DFT results

As (space group Cmce), sheet, 4 layers | PBEsol+D3(BJ) (remark: doubtful: the k-mesh, or the interpolation on it, may be too coarse) | work function Φ 4.38 eV; vs lab value: As (R-3m): work function = 3.75 eV (photoelectric)
Cl2 Nb1 S2 (space group #12), isolated sheet, N = 2 layers | HSE06@PBE | calculated E_g 2.38 eV; vs lab value: bulk Cl2 Nb1 S2 (C2/m): band gap = 1.89 eV (single crystal, 298 K, indirect, optical absorption)
As1 Ga1 In2 Sb2(010) slab (space group #44), film thickness 20.2 Å | rVV10 | conduction band minimum below the vacuum level 4.59 eV
MgO (space group Fm-3m), (001) surface, 8.5 Å film | DFT (PBE) | conduction band minimum below the vacuum level 1.71 eV; vs lab value: MgO (Fm-3m): electron affinity = 1.2 eV
Mo3 N4 Ti1 (space group #187) | AM05 | N(E) within ~0.4 eV of E_F 0.429 states/eV per atom
Al5 As3 In1 P3 (space group #1) | DFT (PBE) (remark: doubtful) | CBM effective mass 0.32 m₀
CaMg9FeCo (space group P-6m2) | MACE-MPA-0 (machine-learned potential) | volume 21.5 Å³/atom
Ga3 In3 Se4 Te2, isolated sheet | r2SCAN+rVV10 | CBM effective mass 0.20 m₀
In1 N8 Sc4 Y3 (space group #6), neutral Y-site vacancy (VY) (site 3 of 3), supercell of 32 atoms | DFT (r2SCAN) (remark: doubtful: the moment doesn't fit the electron count, so bands are partly filled on this k-mesh) | calculated widest DOS gap near the Fermi level E_F 1.180 eV | calculated occupied-unoccupied gap 0.000 eV
ZrSn3S8 (space group R-3m), P substituting for S (next to 3 Sn), 1 in 16 | SevenNet-0 (machine-learned potential) | energy of substitution 1.10 eV
ordered GaTe0.75S0.25 (space group #8) | r2SCAN+D3(BJ) | average distance d_avg from Te to the 3 nearest atoms 2.644 Å
Y2CH2 (space group #164), B atom occupying a C lattice site (BC), sublattice concentration 1/6 | SCAN | N(E) within ~0.4 eV of E_F 0.272 states/eV per atom